r2SCAN run on Ni-site Ag at the (110) twin boundary in NiSi (MnP structure type), Ni substitutional site, 2.7 Å off the boundary plane, 1 solute/0.68 nm² (remark: not checked against measurements) finished: segregation energy relative to a substitutional site in bulk NiSi (negative = favorable segregation) = -0.11 eV